Computed values

[DFT-r2SCAN] delta-tungsten mononitride, substitutional Sb on the W site, 25% Sb-doped: density of states within about 0.4 eV of the Fermi energy = 0.341 states/eV per atom
[MACE-MPA-0 (machine-learned potential)] In3GaAl2N6 in Cm, monoclinic: Debye temperature Θ_D from the average sound velocity = 491.7 K
[PET-OMat-S (machine-learned potential)] C15 ZrMo2 in Fd-3m, cubic, substitutional Ti on the Zr site, 1 in every 8 substituted: substitution energy E_sub = 0.5 eV
[WC] zinc-blende SiGe in F-43m: V/N = 21 Å3/atom
[DFT-PBEsol] C14 zirconium dialuminide in P63/mmc, hexagonal, substitutional Zn on the Al site (site 1 of 2), 1 in every 24 substituted: density of states within about 0.4 eV of the Fermi energy = 0.407 states/eV per atom
[DFT (LDA)] ordered InSe0.5S0.5 in R3m, rhombohedral, sheet, 1-layer (remark: doubtful): harmonic average of the effective mass of holes over crystal directions = 3.410 m0
[DFT-PBE] Ru2Rh(001) surface in C2/c, monoclinic, 4.2-Å-thick slab (remark: doubtful: it includes the strain energy of another functional's geometry): surface energy σ = 2.3 J/m^2
[PET-OMAD-S (machine-learned potential)] In7N2P5 in Cm: formation energy from the elements = -0.1 eV per atom
[DFT-PBEsol] high quartz (silicon(IV) oxide) (remark: doubtful): harmonic average of the effective mass of holes over crystal directions = 2.683 m0
[MACE-MPA-0 (machine-learned potential)] Ta3MoS8, sheet: maximum phonon frequency at Γ (simulation cell) = 363.9 cm⁻¹
[DFT-r2SCAN] YSc2InN4 in R-3m, rhombohedral, neutral In-on-Sc antisite, 32-atom supercell: mean outward displacement of first-shell atoms from the defect site = 0.046 angstrom, largest atomic shift in the host crystal = 0.063 angstrom
[DFT-PBEsol] PdNiGe2(010) surface in P21/m, monoclinic, 7.0-Å-thick slab: workfunction = 4.6 eV
[DFT-PBE] MnFe2Co(010) surface in Imm2, orthorhombic, 4.0-Å-thick slab: surface energy σ = 2.3 J/m^2
[SevenNet-0 (machine-learned potential)] chalcopyrite ZnSnP2 in I-42d, (110) surface, 7.9 Å film: surface energy σ = 0.5 J/m^2
[DFT-PBE] Zr2TiN3(10-10) surface in P-3m1, trigonal, 5.5-Å-thick slab: workfunction = 3.6 eV
[DFT-PBEsol] magnesium tin nitride in P3m1, trigonal: unit-cell edge length a = 3.420 angstrom, lattice parameter c = 5.543 angstrom, density ρ = 5.058 g/cm3, average nearest-neighbor distance = 2.046 angstrom, minimum distance between any two atoms = 1.994 angstrom